DFT results

Formula; Symmetry; Case; Method; Result
RbPt5Ge3; Cmcm; -; DFT-r2SCAN; ΔE_f -0.5 eV atom⁻¹
Be2Sn2As3P; C2, no. 5; -; DFT-r2SCAN; "elastic shear modulus 49 GPa; Young's modulus (Y) 119 GPa"
RbBiCl4; Cmc21, no. 36; -; DFT-HSE06; theoretical band gap E_g 2.7 eV
Ba2Cu2O3; C2/m, no. 12; neutral vacancy on the oxygen sublattice (V(O)); DFT-r2SCAN; change in total supercell magnetisation on introducing a vacancy 0.00 Bohr magnetons